Computed values

crystal	space group	system	experimental value	method	remark	magnetic moment [μB per atom]
VMoS3Se	P3m1, #156	(0001) plane strained biaxially by -2.4%	-	LDA	-	0.00
L21 Co2MnSi	-	-	saturation moment per atom 1.27 μB (full-Heusler, bulk)	WC	-	1.25
vanadium(III) oxybromide	-	nanosheet, under an in-plane biaxial strain of +0.75%	-	BLYP	-	0.67
Cr11MnP6	Imm2	-	-	PBE	-	0.25
PdPt3Co4	Pmmm, #47	under 16 GPa pressure	-	PBEsol	-	1.05
PbNi7O12	R-3, #148	-	-	PBE+U	-	0.40
chromium nitride	I4/mmm, #139	(001) plane strained biaxially by -0.5%	-	LDA	-	0.00
CdCu2SiO4	P-3m1, #164	lattice parameters set to Cu2ZnSiO4 values	-	PBE	-	0.04
Ti4CrC5	R-3m	-	-	PBE	doubtful	0.03
Al7Au3Eu	R-3c, #167	-	-	PBE+U	-	0.65
Ni3Cr2Y	P6/mmm, #191	-	-	PBE	-	0.00
iron monoboride	Pnma, #62	in the ferromagnetic phase	FeB (Pnma): saturation moment per atom 0.56 μB (extrapolated to 0 K)	r2SCAN	-	0.89
Mn3NiLi2O8	R-3m, #166	+1% biaxial strain in (0001), no Poisson relaxation	unstrained LiNi0.5Mn1.5O4 (alloy, spinel): saturation moment per atom 0.469 μB (4.2 K)	HSE06	not the ground state	0.79
HfVS2Se2	-	nanosheet, under an in-plane biaxial strain of +0.5%	-	PBEsol	-	0.18
MnCu2O4	Imma, #74	-	-	r2SCAN	-	0.67
VHfS4	P-3m1, #164	(0001) plane strained biaxially by -1.2%	-	rev-vdW-DF2	doubtful	0.17
CdMnTe2	Pmn21	-	-	PBE	not the ground state	1.25
PbGa2MnO6	R-3, #148	under 3 GPa pressure	-	HSE06	-	0.30
gamma-FeTiH2	Cmmm, #65	-2.4% biaxial strain in (001), no Poisson relaxation	-	PBE	-	0.00
ReAsBr	P-6m2, #187	lattice parameters set to RePBr values	-	PBE+rVV10L	-	0.12
Ni2Co4FeMn	P3m1, #156	-	-	LDA	-	0.98
Ni5IrFeMn	Pmm2, #25	-	-	BLYP	-	1.05
Mn3CrAg2O8	R-3m, #166	-	-	PBE+U	-	0.93
V3WSe6Te2	P3m1, #156	-	-	PBE	-	0.23